{"formula": "In2GaAlAs4", "sg": "Pmm2", "case": "(100) plane strained biaxially by +1%", "xc": "GGA-PBE", "d_max from In to its first coordination shell [Å]": 2.669, "ε_⊥ (normal to the (100) plane) [%]": -0.619}
{"formula": "InGaCl2Br2", "sg": "C2/m", "case": "(100) plane strained biaxially by -2%", "xc": "rev-vdW-DF2", "d_max from In to its first coordination shell [Å]": 3.792, "ε_⊥ (normal to the (100) plane) [%]": 1.941}
{"formula": "In3GaPAs3", "sg": "Pmm2", "xc": "GGA-PBEsol", "d_max from In to its first coordination shell [Å]": 2.639}
{"formula": "In2GaAl2P5", "sg": "Cm", "case": "+1.5% biaxial strain in the (100) plane", "xc": "GGA-PBEsol", "d_max from In to its first coordination shell [Å]": 2.565, "ε_⊥ (normal to the (100) plane) [%]": -1.039}
{"formula": "InCuO", "sg": "Aem2", "case": "under uniaxial strain of -1% in the [100] direction", "xc": "GGA-PBEsol", "d_max from In to its first coordination shell [Å]": 2.551, "mean ε_trans [%]": 0.606}
{"formula": "In3Ga4AlAs8", "sg": "Pm", "case": "-2% biaxial strain in the (001) plane", "xc": "GGA-PBE", "d_max from In to its first coordination shell [Å]": 2.664, "ε_⊥ (normal to the (001) plane) [%]": 1.283}
{"formula": "Sc3InN4", "sg": "C2/m", "case": "+1.6% biaxial strain in the (100) plane", "xc": "GGA-PBE", "d_max from In to its first coordination shell [Å]": 2.370, "ε_⊥ (normal to the (100) plane) [%]": -0.734}
{"formula": "InGaO3", "sg": "Cm", "case": "(010) plane strained biaxially by -2.4%", "xc": "GGA-PBEsol", "d_max from In to its first coordination shell [Å]": 2.191, "ε_⊥ (normal to the (010) plane) [%]": 1.687}